First-principles data

We ran binary-encounter-Bethe (BEB) theory on Hartree-Fock orbitals with an ωB97M-V threshold on gaseous GaMe3(OMe2) (name: (dimethyl ether)trimethylgallium) (remark: not checked against measurements) and found that its electron-impact ionization rate coefficient (Maxwellian electrons, kT = 2 eV) is 5.5e-16 m³/s, its electron-impact ionization rate coefficient (Maxwellian electrons, kT = 3 eV) is 4e-15 m³/s, its electron-impact ionization rate coefficient (Maxwellian electrons, kT = 5 eV) is 2.5e-14 m³/s and its electron-impact ionization rate coefficient (Maxwellian electrons, kT = 10 eV) is 1.3e-13 m³/s.
When the reaction 7/4 TiI4(g) + 1/2 Si2Cl6(g) + 7/2 H2(g) → TiSi(s) + 3/4 TiCl4(g) + 7 HI(g) is calculated with RPBE//rev-vdW-DF2 (remark: this method missed its lab check, putting depositions too far uphill), the electronic reaction energy is 4.66 eV, the reaction free energy with each gas at 1 bar (200 °C) is 3.05 eV, the reaction free energy with each gas at 1 bar (300 °C) is 2.76 eV and the reaction free energy with each gas at 1 bar (400 °C) is 2.47 eV.
When MoO2Cl2 adsorbed on a full inhibitor layer of trimethoxy(propyl)silane (bound by Si(nPr)(OMe)3 + H* → SiC5H13O2* + CH4O; 2.0 per nm²), less one molecule per cell, on a-TiO$_{2}$ (4.1 OH/nm²) (1.46 nm² cell) is calculated with transition-state theory on optB88-vdW//r2SCAN+rVV10 (remark: not checked against measurements; one patch of a glass that a learned potential made; with estimated vibrations), the Arrhenius activation energy of molecular desorption (400 °C) is 1.20 eV, the log10 of the rate constant of molecular desorption in s⁻¹ (250 °C) is 5.9, the log10 of the rate constant of molecular desorption in s⁻¹ (400 °C) is 8.5 and the log10 of the rate constant of molecular desorption in s⁻¹ (550 °C) is 10.1.
When a P-for-Ga substitution (P$_{\mathrm{Ga}}$) in corundum-type gallium oxide (neutral) is calculated with r2SCAN meta-GGA, the displacement of P from the lattice site is 0.30 Å.
When SiFN(CH$_{3}$)$_{2}$_ads → SiN(CH$_{3}$)$_{2}$_ads + F_ads on silicon-terminated Mo$_{3}$Si(110) is calculated with harmonic transition-state theory on optB88-vdW//rev-vdW-DF2 (remark: the same calculation in rev-vdW-DF2 missed its lab check on barriers), the log10 of the forward rate constant in s⁻¹ (200 °C) is 3.7, the log10 of the forward rate constant in s⁻¹ (300 °C) is 5.3, the log10 of the forward rate constant in s⁻¹ (400 °C) is 6.5 and the log10 of the backward rate constant in s⁻¹ (300 °C, per site at unit coverages) is 8.7.
We ran r2SCAN meta-GGA on H_i at the CoSi$_{2}$(111)/Ru(0001) CSL interface (Si-terminated CoSi$_{2}$) (one solute atom per 0.86 nm², matched at 7:13 surface cells, rotated by 5.2°, Ru strained by 2% and 2%) (remark: not checked against measurements; an idealized interface, with no sites tried inside the Ru; the conductor would break within itself first) and found that its free-surface segregation energy from an interstitial site in bulk CoSi2 (negative if bound) (solute on the CoSi2 fracture surface) is -1.44 eV.
We ran scalar-relativistic Hartree-Fock on the hydrogen–tellurium neutral-atom pair in isolation (lowest electronic state found, head-on collision, by centre-of-mass energy) (remark: not checked against measurements) and found that its distance of closest approach (at 1000 eV) is 0.2064 Å and its distance of closest approach (at 3000 eV) is 0.1102 Å.
When η-AuSn$_{4}$ (space group Ccce) (r2SCAN structure, axes c < a < b) is calculated with r2SCAN + SOC, the ballistic conductance per area (across the (111) plane) is 0.485 ×10¹⁵ S/m².
We ran r2SCAN+rVV10 on Ta(NMe2)5 adsorbed on bare RuAl(110) (coverage 1.00 per nm², intact) (remark: at best metastable, as a reacted form is lower in r2SCAN+rVV10) and found that its largest change in C-N bond length on adsorption is 0.027 Å.
When a surface Mo atom (bonded to H, O and 10 Mo; 1.1 Å below the adsorbate-free surface's top heavy atom) beside the adsorbed product of the step NH3 → NH2* + H* (NH3 dissociates at a bond to H) on Mo(110), with half a layer of O in threefold hollows (2×1) (coverage 0.89 per nm²) is calculated with r2SCAN on r2SCAN+rVV10 geometries (remark: the product may have lower forms), the Bader charge of Mo (ground state) is 0.52 e and the Bader charge of Mo (with the core hole, counting its charge) is 0.07 e.
We ran HSE06 ΔSCF on r2SCAN geometries on a Ga atom (neighbours O at 1.90, 1.92, 1.94 and 1.97 Å; H at 1.68 Å; nearest metal Ga at 3.11 Å; 1.68 Å from the defect) at an O vacancy holding two H (charge 0; as two H on metals; the missing O was bonded to 1 In and 2 Ga; nearest metals Ga at 1.8 Å, In at 2.1 Å, Ga at 2.9 Å, Ga at 3.0 Å and Ga at 3.3 Å) in amorphous In-Ga mixed oxide with a molar In-to-Ga ratio of 1:1 (remark: not checked against measurements; a learned potential made the glass; includes a lasting rearrangement of the glass) and found that its core-level Ga 2p binding-energy shift (relative to its element's mean in the defect-free film) is -0.45 eV.
We ran GGA-PBEsol on the polar Pca2₁ phase of ZrO$_{2}$ with 3.12 cat.% Ce (stress-free, one quasi-random Zr31CeO64 cell) and found that its lattice constant a is 5.265 Å, its lattice constant b is 5.064 Å and its lattice constant c is 5.084 Å.
When the aqueous reaction HF + GaCl2(NH2)(H2O) → NH3 + GaFCl2(H2O) (undissociated molecules at 1 mol/L in pure water, no explicit solvent) is calculated with r2SCAN-D4/SMD//B3LYP-D4 (remark: checked against only a few measurements; the continuum hydrates HF too weakly), the Gibbs energy of reaction at 25 °C is 14.7 kJ/mol.
We ran HSE06 on r2SCAN+rVV10 geometries on Pca2₁ ZrO$_{2}$ with 6.25% Sc on cation sites, compensated by vacancies on 1.56% of O sites ((111) film at -2% biaxial strain, one quasi-random Zr30Sc2O63 cell, uniform polarization reversal with oxygen crossing the cation planes, through Pbcm) and found that its computed band gap (at the transition state) is 4.68 eV.
We ran GGA-PBEsol on a P-for-Si substitution (P$_{\mathrm{Si}}$) in CaF2-type nickel disilicide (remark: not checked against measurements) and found that its change in formation energy at a hydrostatic volume change of -1.5% is 17 meV, its change in formation energy at a hydrostatic volume change of +1.5% is -16 meV, its change in formation energy at -2% biaxial strain in the (001) plane is 22 meV, its change in formation energy at +2% biaxial strain in the (001) plane is -3 meV, its change in formation energy at -1% strain under uniaxial stress along [100] is 3 meV and its change in formation energy at +1% strain under uniaxial stress along [100] is -1 meV.
We ran harmonic transition-state theory on rev-vdW-DF2 on the reaction Ti(N(CH3)2)2Cp(NH)* → Ti(N(CH3)2)2(Cp)* + NH* on N/Ti-terminated TiN(100) (remark: this method missed its lab check on barriers; only an estimate, as no saddle converged) and found that its log10 of the forward rate constant in s⁻¹ (200 °C) is -6.7, its log10 of the forward rate constant in s⁻¹ (300 °C) is -3.3, its log10 of the forward rate constant in s⁻¹ (400 °C) is -1.0 and its log10 of the backward rate constant in s⁻¹ (300 °C, per site at unit coverages) is 3.5.
We ran GGA-PBEsol on Dy-doped wurtzite GaN with Dy on 25% of cation sites (stress-free, one quasi-random Ga36Dy12N48 cell, single domain) (remark: the same calculation in r2SCAN+rVV10 missed its lab check) and found that its piezoelectric constant d33 is 11.0 pm/V, its piezoelectric constant d31 is -4.9 pm/V, its piezoelectric constant d15 is -4.8 pm/V and its piezoelectric constant d33,f of a clamped film (along c) is 6.41 pm/V.
We ran r2SCAN meta-GGA on a Ga atom (bonded to 5 O; to 4 O without the defect; 2.71 Å from the defect) at interstitial H (charge -1; as a hydroxyl; nearest metals Zn at 2.5 Å, Zn at 2.5 Å, Zn at 2.6 Å, Ga at 2.7 Å and In at 2.8 Å) in amorphous In-Ga-Zn oxide (In:Ga:Zn = 1:1:2) (remark: such values missed their lab check; a learned potential made the glass; metals trap two of the electrons, and in HSE06 such forms are almost never as stable as charge +1; includes a lasting rearrangement of the glass) and found that its quadrupole coupling C_Q of ⁷¹Ga is -10.8 MHz and its field-gradient asymmetry η is 0.12.
When the reaction SiCl2(g) → SiCl2* (addition to dangling bonds; the Si atom bridges the two sites) at the two atoms of the upper terrace's last dimer (bare Si and bare Si) on otherwise H-covered Si(001)-(2×1) with SB steps (rebonded) (4.73 nm² cell) is calculated with r2SCAN+rVV10, the length of the new Si-Si bond in the product (shorter of two) is 2.31 Å and the length of the new Si-Si bond in the product (longer of two) is 2.31 Å.
When a C atom (bonded to 3 H and C; C-C 1.53 Å; 0.3 Å below the adsorbate-free surface's top heavy atom) of intact adsorbed GaEt3 on bare a-InGaZnO$_{4}$ surface (coverage 0.86 per nm²) is calculated with r2SCAN ΔSCF on r2SCAN+rVV10 geometries (remark: its lab check passed, but had no case like this; one small patch, and a learned potential made the glass; partly dissociated, with a bond stretched by over 18%; at best metastable, as a reacted form is lower), the core-level C 1s binding energy (from the vacuum level of the adsorbate-free surface, calibrated to one measured line) is 290.29 eV.
When the hcp Ru(0001) / 2 atomic planes of hcp Ti(0001) / hcp Ru(0001) junction (listed from the bottom up, matched at 16:13:16 surface cells, strained by up to 1.5%, each crystal's close-packed rows turned from the last one's by 14° then 14°) is calculated with PBEsol + Landauer transport (remark: the same calculation in r2SCAN missed its lab check on sharp joins of pure metals; an idealized interface; a layer is distorted or partly rebuilt), the specific resistance is 1.01 fΩ m², the mean electron reflection probability is 62.8 % and the Landauer conductance per area is 0.6234 ×10¹⁵ S/m².
We ran ωB97M-V//ωB97X-D3(BJ) on electron-attachment-induced OH loss from gas-phase SbO(OH) giving SbO⁻ (remark: not checked against measurements) and found that its thermochemical threshold energy at 0 K is 2.14 eV.
When the gas-phase reaction [B(OMe)3]2 → 2 B(OMe)3 is calculated with ωB97M(2)//PBE0-D3(BJ) (remark: not checked against measurements; the dimer is a loose pair), the dissociation enthalpy at 298 K is 22.6 kJ/mol.
When a missing gallium atom at the arsenic-terminated core of the 90° Shockley partial in gallium arsenide (space group F$\bar{4}$3m) (Burgers vector 1/6⟨112⟩, line along ⟨110⟩, glide plane (111), core structure: glide set, with the double-period reconstruction, one defect per 16.0 Å of line) is calculated with r2SCAN meta-GGA (remark: not checked against measurements; includes the potential of a charged line, which depends on the cell), the transition level above the bulk valence band (-1/-3, at the core) is 0.37 eV.
We ran r2SCAN ΔSCF on Ga on Hf's site in HfZrO4 (space group Pc) (polar orthorhombic phase, Hf and Zr in alternate (001) planes, charge -1, atom: O with 1 Hf at 2.03 Å and 2 Zr at 2.03 to 2.14 Å, 2.7 Å from the defect) (remark: such values missed their lab check) and found that its core-level O 1s binding-energy shift (relative to the same site in the perfect crystal) is -0.63 eV, its core-level O 1s binding-energy shift (relative to the mean over O's sites in the perfect crystal) is -0.41 eV, its initial-state part of the O 1s shift (relative to the same site in the perfect crystal) is -0.63 eV and its final-state (screening) part of the O 1s shift (relative to the same site in the perfect crystal) is 0.00 eV.
When random substitution of silicon by germanium in cobalt disilicide (space group Fm$\bar{3}$m) (2.9 per 100 lattice sites, or 4% of the Si sites) is calculated with GGA-PBEsol, the typical distance from Ge to the nearest Ge is 4.14 Å, the typical distance from Ge to the nearest Co is 2.33 Å, the typical distance from Ge to the nearest Si is 2.68 Å, the typical distance from Co to the nearest Co is 3.74 Å, the typical distance from Co to the nearest Si is 2.29 Å and the typical distance from Si to the nearest Si is 2.65 Å.
We ran RPBE//rev-vdW-DF2 on surface-bound PtCl(CO) on PtSi (011) in the b < a < c axis setting, Si-terminated (remark: the same calculation in rev-vdW-DF2 missed its lab check) and found that its formation energy (against Pt(s), CH4(g), H2O(g), HCl(g) and H2(g)) is 0.59 eV.
When the reaction Ru(Me-amd)2(CO)2* → Ru(Me-amd)(CO)2* + Me-amd* on Ru/Si-terminated CsCl-type RuSi(110) (Me-amd: N,N'-dimethylacetamidinate) is calculated with RPBE//rev-vdW-DF2 (remark: DFT didn't follow the whole path), the energy of the transition state relative to the gas-phase reactant is 1.72 eV.
When La doping on the Al site in an amorphous Al$_{2}$O$_{3}$ capacitor stack with Ru(0001) electrodes on both sides (2.8 Å from the electrode's outer plane at interface 1, at a site bonded to 3 O + 2 Ru, 10.5×10¹³ per cm²) is calculated with HSE06 hybrid DFT (remark: one site in one model; the defect moves or rebonds away from this site; includes another atom's leaving its site; run without spin; a hybrid's energy for a metal is a doubtful reference; not checked against measurements), the formation energy at the electrode's Fermi level (against double hcp La and fcc Al) is -0.52 eV.
We ran r2SCAN meta-GGA on an O atom (neighbours Ga at 1.94 Å (which has 4 O), Ga at 1.94 Å (4 O), Zn at 2.11 Å (4 O), In at 2.24 Å (5 O); 3.72 Å from the defect) at an O vacancy (charge +2; the missing O was bonded to 2 In, 1 Ga and 1 Zn; nearest metals Ga at 2.1 Å, In at 2.3 Å, Zn at 2.5 Å, In at 2.7 Å and Ga at 3.6 Å) in amorphous In-Ga-Zn-O (In:Ga:Zn = 1:3:2) (remark: not checked against measurements; a learned potential made the glass; includes a lasting rearrangement of the glass; without the cell's charged background, about 0.2 eV higher per unit of positive charge; with the core hole its sign may differ) and found that its initial-state O 1s binding-energy shift (relative to its element's mean in the defect-free film) is 0.88 eV and its initial-state O 1s binding-energy shift (relative to the same atom without the defect) is 0.98 eV.
When O_i in a-In-Ga-O (In:Ga = 1:5) (at a site where it rests at charge 0 as a peroxide ion, with O bonded to Ga at 1.99 Å, Ga at 2.07 Å, and O bonded to Ga at 1.88 Å, Ga at 2.34 Å) is calculated with HSE06 (relaxed in HSE06) (remark: a learned potential made the glass; not checked against measurements, and a related check on crystals missed; one site in one model), the transition level above valence band (0/-2) is 1.19 eV.
When a Nb-for-In substitution (Nb$_{\mathrm{In}}$) in bixbyite indium oxide (C2-symmetric In site, charge +2, no free-carrier scattering, 1e20 defects/cm³) is calculated with HSE06 (partly with r2SCAN force constants) + T-matrix and Boltzmann transport (remark: the same calculation in r2SCAN missed its lab check on dopants that give free carriers; the defect's scattering is probably a little low), the reduction of the lattice thermal conductivity at 300 K is 8.3 % and the added thermal resistivity at 300 K is 7.1 m K/kW.